Computed values

We ran r2SCAN+SOC on As substituting for S (site 1 of 3) in Ti3InS6 in P-3m1 (1 in 18) and found that its DOS within ~0.4 eV of EF is 0.333 states/eV per atom.

When Pd-site Au in TiPdNi4 in F-43m, No. 216 (1 out of 4) is calculated with LDA, the DOS within ~0.4 eV of EF is 1.061 states/eV per atom.

We ran PBEsol on Ca4PdAg in P4/mcc, No. 124 and found that its DOS within ~0.4 eV of EF is 0.736 states/eV per atom.

When N-site B (next to 6 V) in NbVN2 in P-6m2, No. 187 (1 out of 24) is calculated with r2SCAN, the DOS within ~0.4 eV of EF is 0.357 states/eV per atom.

We ran HSE06 on a neutral Mo vacancy in a sheet of NbMoSe4 (36-atom cell) and found that its DOS within ~0.4 eV of EF is 0.314 states/eV per atom.

When a neutral P vacancy in HfNi4P2 in P42/mnm (28-atom cell) is calculated with HSE06, the DOS within ~0.4 eV of EF is 0.471 states/eV per atom.

We ran r2SCAN-L on C-site Se in tetragonal YC2 (1 out of 16) and found that its DOS within ~0.4 eV of EF is 0.253 states/eV per atom.

We ran PBEsol on P substituting for C (site 4 of 4) in Ta5V2C7 in R-3m (4.76% P) and found that its DOS within ~0.4 eV of EF is 0.379 states/eV per atom.

When a neutral missing Pt atom (12-fold site) in ScPt5P in P4/mmm, No. 123 (supercell of 28 atoms) is calculated with PBEsol, the DOS within ~0.4 eV of EF is 0.246 states/eV per atom.

When Sc2InSe in R-3m, No. 166 is calculated with r2SCAN, the DOS within ~0.4 eV of EF is 0.479 states/eV per atom.

We ran PBEsol+SOC on Ni-site Fe in Sr2NiSi3 in Pmm2, No. 25 (1 out of 4) and found that its DOS within ~0.4 eV of EF is 0.478 states/eV per atom, its total magnetic moment per cell is 2.053 μ_B, its largest local spin magnetic moment μ_spin is 2.077 μ_B and its maximum absolute site-resolved orbital moment m_orb is 0.102 μ_B.

When a neutral missing Ru atom in YRuP in P-62m, No. 189 (supercell of 27 atoms) is calculated with HSE06, the DOS within ~0.4 eV of EF is 0.185 states/eV per atom.

When Fe substituting for Co in Ta9Co2S6 in P-62m (1 in 4) is calculated with r2SCAN, the DOS within ~0.4 eV of EF is 0.495 states/eV per atom.

We ran r2SCAN on Mg7Sc7P2Se12 in P1 (middle pair) and found that its DOS within ~0.4 eV of EF is 0.487 states/eV per atom.

When Si-site Al in TiNb2Si2 in P4/mbm, No. 127 (1 out of 12) is calculated with rev-vdW-DF2, the DOS within ~0.4 eV of EF is 0.368 states/eV per atom.

We ran HSEsol on Ti3WCo2 in P4/mmm, No. 123 and found that its DOS within ~0.4 eV of EF is 0.616 states/eV per atom.